First-principles data

Compound & Symmetry & Theory & Remark & ΔE$_{mix}$ vs. R3m Mg$_{2}$GaAl$_{3}$O$_{8}$ and R3m Mg$_{2}$GaIn$_{3}$O$_{8}$ [meV per atom] \\
\hline
Mg2GaAl2InO8 & Cm & LAK & doubtful: it includes the strain energy of another functional's geometry & 49.11 \\